First-principles data

* tantalum substituted for tungsten at the (112)[1-10] symmetrical tilt grain boundary in C11b-structured WSi2, replacing the most tightly squeezed tungsten atom, one solute atom for every 0.82 nm²: r²SCAN (remark: not checked against measurements) E_seg relative to a substitutional site in bulk WSi2 (negative if bound) 0.03 eV
* Sb substituting for Si at the coincidence interface of tetragonal WSi2(110) with N-terminated TiN(111), substituting on the most open Si site, one solute atom per 0.71 nm², matched at 4:9 surface cells, rotated by 0.2°, TiN strained by 1.2% and 0.4%: r²SCAN (remark: not checked against measurements; an idealized interface, with no sites tried inside the TiN) E_seg relative to a substitutional site in bulk WSi2 (negative if bound) -1.79 eV
* As substituting for Si at the coincidence interface of tetragonal WSi2(110) with Ta-terminated WC-type TaN(0001), substituting for Si 3.4 Å from the interface plane, one solute atom per 0.71 nm², matched at 4:9 surface cells, rotated by 0.2°, TaN strained by 3.1% and 2.3%: r²SCAN (remark: not checked against measurements; an idealized interface, with no sites tried inside the TaN) E_seg relative to a substitutional site in bulk WSi2 (negative if bound) -0.23 eV